Simulation summary

## hexagonal Os in P63/mmc, no. 194, solute K atoms
RPBE on r²SCAN geometries results
remark: the same calculation in r2SCAN missed its lab check on differences between solutes
equilibrium E_a for diffusion via vacancies, from the ground-state site: 4.59 eV

## hexagonal Ru in P63/mmc, no. 194, solute Sb atoms
optB86b-vdW on r²SCAN geometries results
remark: the same calculation in r2SCAN missed its lab check on differences between solutes
equilibrium E_a for diffusion via vacancies, from the ground-state site: 4.73 eV

## Au in Fm-3m, dissolved Ir
optB86b-vdW on r²SCAN geometries results
remark: the same calculation in r2SCAN missed its lab check on differences between solutes
equilibrium E_a for diffusion via vacancies, from the ground-state site: 2.14 eV

## cubic W in Pm-3n, no. 223, solute Ag atoms
RPBE on r²SCAN geometries results
remark: the same calculation in r2SCAN missed its lab check on differences between solutes
equilibrium E_a for diffusion via vacancies, from the ground-state site: 6.01 eV

## cubic Ag in Fm-3m, no. 225, solute Al atoms
optB86b-vdW on r²SCAN geometries results
remark: the same calculation in r2SCAN missed its lab check on differences between solutes
equilibrium E_a for diffusion via vacancies, from the ground-state site: 1.45 eV

## hexagonal Zr in P63/mmc, no. 194, solute Y atoms
PBEsol on r²SCAN geometries results
remark: the same calculation in r2SCAN missed its lab check on differences between solutes
equilibrium E_a for diffusion via vacancies, from the ground-state site: 2.62 eV

## Re in P63/mmc, dissolved Cd
r²SCAN results
remark: this method missed its lab check on differences between solutes
equilibrium E_a for diffusion via vacancies, from the ground-state site: 4.74 eV